Computed values

crystal & symmetry & system & method & theoretical band gap [eV] \\
\hline
KCdSbCl$_{6}$ & P312, trigonal & -2% biaxial strain in the (0001) plane & r²SCAN & 3.77 \\